Within r2SCAN meta-GGA, tetragonal copper zinc titanium sulfide Cu2ZnTiS4 in No. 121 is found to have an average partial charge on copper by Bader partitioning of 0.57 e, an average partial charge on zinc by Bader partitioning of 0.97 e, an average partial charge on titanium by Bader partitioning of 1.78 e and an average partial charge on sulfur by Bader partitioning of -0.97 e.
Within r2SCAN+rVV10, Eu-151 Moessbauer spectrometry of orthorhombic TlEuPS4 in No. 62 is found to have a Eu isomer shift relative to EuF3 of -12.8 mm/s, a Mössbauer quadrupole coupling of europium of -10.06 mm/s, a Vzz(Eu) of -8.01 ×10²¹ V/m² and an EFG asymmetry (Eu) of 0.46.
monoclinic SiTeS in No. 14 was studied in r2SCAN+rVV10, where its absolute value of eQV_zz/h at the sulfur nucleus equals 21.7 MHz and its highest S NQR frequency equals 11.7 MHz.
orthorhombic LaNi2AsN in No. 63 was studied in r2SCAN meta-GGA, where its absorptive part of the interband relative permittivity at 3 eV equals 7.7 and its absorptive part of the interband relative permittivity at 5 eV equals 7.4.
Within r2SCAN meta-GGA, orthorhombic ZrBeHg intermetallic in No. 63 is found to have a N(EF) with SOC of 0.38 per eV per atom.
tetragonal SrAuIn6 intermetallic in No. 123 was studied in r2SCAN meta-GGA, where its plasma frequency ωp equals 5.06 eV, its rms Fermi velocity ⟨v_F²⟩^(1/2) equals 9.71 ×10⁵ m/s, its resistivity–mean free path product (ρλ) equals 19.4 ×10⁻¹⁶ Ω m², its min. plasma freq. equals 3.96 eV, its maximum Drude plasma frequency equals 5.53 eV and its resistivity scaling figure of merit ρλ for the best axis equals 16.6 ×10⁻¹⁶ Ω m².
Within r2SCAN meta-GGA, monoclinic actinium copper sulfide AcCuS2 in No. 14 is found to have a NN Cu–S separation of 2.26 angstrom and a NN Ac–S separation of 3.01 angstrom.
La4BiSe3 in I4/mmm was studied in r2SCAN+rVV10, where its real permittivity ε′ at 633 nm equals 3.6 and its imaginary part of the dielectric constant at a wavelength of 633 nm equals 3.8.